Calculated properties

[OFR2] Y2Au2SO3 in Pm: harmonic average of the effective mass of holes over crystal directions = 1.499 m_e